Simulation summary

Compound, Case, Functional, Remark, Result
Ru(0001) surface with a 1/4 ML p(2×2) oxygen adlayer in hcp hollow sites, "Cl atom (in Cl3Si; bonded to Si; Cl-Si 2.05 Å) of the adsorbed product of the step Si2Cl6 → SiCl3* + SiCl3* (SiCl3 = trichlorosilyl), surface concentration Γ = 0.99 nm⁻²", PBEsol ΔSCF on r2SCAN+rVV10 geometries, "its lab check passed, but had no case like this; the product may have lower forms", Cl 2p3/2 core-level binding energy relative to E_F (calibrated against one experimental peak) 199.32 eV
bare α-Al2O3(0001), "Cl atom (in Cl2Si; bonded to Si, and to Al of the surface; Cl-Si 2.17 Å, Cl-surface Al 2.39 Å) of the adsorbed product of the step SiCl3* → SiCl2* + Cl* (earlier: Si2Cl6 dissociates at its bond to SiCl3; SiCl3 = trichlorosilyl), coverage 0.73 per nm²", PBEsol ΔSCF on r2SCAN+rVV10 geometries, "its lab check passed, but had no case like this; the product may have lower forms", "Cl 2p3/2 core ionization energy (relative to the vacuum level of the surface with no adsorbate, calibrated using one experimental peak) 205.88 eV"
bare Ta(110) slab, "Cl atom (in Cl2Ti; bonded to Ti, and to 2 Ta of the surface; one of 2 alike) of the adsorbed product of the step TiCl3* → TiCl2* + Cl* (earlier: TiCl4 dissociates at its bond to Cl), surface concentration Γ = 0.81 nm⁻²", RPBE ΔSCF on r2SCAN+rVV10 geometries, "its lab check passed, but had no case like this; may be in another magnetic state; the product may have lower forms", Cl 2p3/2 core-level binding energy relative to E_F (calibrated against one experimental peak) 199.69 eV
"HfO₂(1̄11) (monoclinic, hydroxylated, 2.3 terminal OH nm⁻² + 2.3 bridging OH nm⁻²)", "Cl atom (bonded to Hf of the surface) of intact adsorbed SiMe2Cl2, surface concentration Γ = 0.76 nm⁻²", r2SCAN ΔSCF on r2SCAN+rVV10 geometries, "its lab check passed, but had no case like this; partly dissociated, with a bond stretched by over 18%; at best metastable, as a reacted form is lower", "Cl 2p3/2 core ionization energy (relative to the vacuum level of the surface with no adsorbate, calibrated using one experimental peak) 203.17 eV"